First-principles data

[PBE0-D3(BJ)//ωB97X-D3(BJ)] gaseous PtO, name: platinum monoxide: adiabatic ionization energy = 9.79 eV